1. GaTiB (P-6m2): PBEsol B0 169 GPa
2. GaCo₂Ta (I4/mmm): PBEsol net magnetization 0.49 μ_B/atom